Computed values

According to DFT (PBEsol), a neutral Na-on-Te antisite in Na2Te (space group Fm-3m) (24-atom cell) has a total magnetic moment per cell of 0.926 Bohr magnetons and a largest local magnetic moment (spin contribution) of 0.022 Bohr magnetons.